## Bi7SbO4S8 in I4mm, #107
r2SCAN+D3(BJ) results
formation energy: -0.8 eV atom⁻¹

## Cs2CaZn2Se3S in Cm, #8
DFT-PBEsol results
formation energy: -1.2 eV atom⁻¹

## CsHO in Pnma, #62
DFT (r2SCAN) results
formation energy: -1.4 eV atom⁻¹
expt.: CsHO (α): formation enthalpy = -1.44 eV/atom (298 K)

## Hf2TiGe2 in P4/mbm, #127
hybrid DFT (HSE06) results
remark: doubtful: it includes the strain energy of another functional's geometry
formation energy: -0.8 eV atom⁻¹

## Hf2ZrScAl6 in C2, #5
DFT (r2SCAN) results
formation energy: -0.5 eV atom⁻¹

## CuAgBiO4 in P-1, #2
hybrid DFT (HSE06) results
remark: doubtful: it includes the strain energy of another functional's geometry
formation energy: -0.5 eV atom⁻¹

## RhPt3 in P4/mmm, #123
DFT (LDA) results
remark: doubtful: it includes the strain energy of another functional's geometry
formation energy: 0.0 eV atom⁻¹

## MnGa3 in P4_2/mnm, #136
hybrid DFT (HSE06) results
remark: doubtful: it includes the strain energy of another functional's geometry
formation energy: 0.2 eV atom⁻¹

## Au2Cu13 in P-1, #2
hybrid DFT (HSE06) results
remark: doubtful: it includes the strain energy of another functional's geometry
formation energy: 0.0 eV atom⁻¹

## YSc3Al4N8 in Cm, #8
DFT (LDA) results
remark: doubtful: it includes the strain energy of another functional's geometry
formation energy: -1.8 eV atom⁻¹

## Ti4BiSb3 in R3, #146
PET-MAD-S 1.6 (machine-learned potential) results
formation energy: -0.4 eV atom⁻¹

## Ti3Fe2Ga in P4/mmm
hybrid DFT (HSE06) results
remark: doubtful: it includes the strain energy of another functional's geometry
formation energy: -0.1 eV atom⁻¹

## Ag2ZrCl6 in R-3, #148
DFT (r2SCAN) results
formation energy: -1.4 eV atom⁻¹

## Zr4V8W4C5N3 in Fmm2, #42
r2SCAN+SOC results
remark: doubtful: it includes the strain energy of another functional's geometry
formation energy: -0.5 eV atom⁻¹

## Cs2HfBr5I in I4mm, #107
hybrid DFT (HSE06) results
formation energy: -1.8 eV atom⁻¹

## La4YSn3 in I4/mcm, #140
DFT (r2SCAN) results
formation energy: -0.8 eV atom⁻¹

## MgCoB in P4/nmm
MACE-MPA-0 (machine-learned potential) results
formation energy: -0.2 eV atom⁻¹

## BaSrSH2 in C2/m, #12
DFT-PBEsol results
formation energy: -1.2 eV atom⁻¹

## Mn2As in F-43m, #216
mBEEF results
remark: doubtful: it includes the strain energy of another functional's geometry
formation energy: 0.2 eV atom⁻¹

## TiVMo2N4 in P3m1, #156
hybrid DFT (HSE06) results
remark: doubtful: it includes the strain energy of another functional's geometry
formation energy: -0.9 eV atom⁻¹

## TaTi2Fe3As3 in Amm2, #38
PET-OMat-S (machine-learned potential) results
formation energy: -0.5 eV atom⁻¹

## YbOBr in P4/nmm, #129
r2SCAN+D3(BJ) results
remark: doubtful
formation energy: -2.8 eV atom⁻¹

## alpha-SrSiO3
hybrid DFT (HSE06) results
remark: doubtful: it includes the strain energy of another functional's geometry
formation energy: -3.1 eV atom⁻¹
expt.: formation enthalpy = -1633.9 kJ/mol (298 K)

## V6Co5Ir in Immm
hybrid DFT (HSE06) results
remark: doubtful: it includes the strain energy of another functional's geometry
formation energy: -0.4 eV atom⁻¹

## HfPdIn in P-62m, #189
DFT (r2SCAN) results
formation energy: -0.6 eV atom⁻¹

## Bi2Ge3O9 in P6_3/m, #176
DFT (LDA) results
remark: doubtful: it includes the strain energy of another functional's geometry
formation energy: -1.8 eV atom⁻¹

## BeCuGaSe3 in Cm, #8
hybrid DFT (HSE06) results
formation energy: -0.7 eV atom⁻¹

## YbNiGa in Pnma, #62
SOGGA results
remark: doubtful: it includes the strain energy of another functional's geometry
formation energy: -0.6 eV atom⁻¹

## TiNb5Co8Ag2 in P2/m, #10
DFT (r2SCAN) results
remark: doubtful
formation energy: 0.0 eV atom⁻¹

## Cu4TiTe4 in I-42m, #121
PET-OMat-S (machine-learned potential) results
formation energy: -0.3 eV atom⁻¹

## Sr2Si3 in Cmcm, #63
DFT-PBEsol results
formation energy: -0.5 eV atom⁻¹

## ZnCdHgS3 in Cc, #9
DFT (r2SCAN) results
formation energy: -0.7 eV atom⁻¹